r2SCAN+rVV10 run on a-SiO2 with 4.1 surface OH sites per nm², band of the bend of CH bonded to two C and Hf (the 6th highest in wavenumber of 6 such; 3 modes per cell) at the reacting site after the step O-H* + (O)2Hf(C5H5)(NMe2)* → (O)3Hf(C5H5)* + HNMe2 (earlier: HfCp(NMe2)3 binds at O-H and loses NMe2 as HNMe2, then the grafted group loses NMe2 as HNMe2 to another O-H), lateral cell size 1.5 nm² (remark: such values missed their lab check in r2SCAN+rVV10; one small patch, and a learned potential made the glass; the product may have lower forms) finished: harmonic wavenumber of the lowest mode in the band = 825 1/cm, upper end of the band's harmonic frequency range = 843 1/cm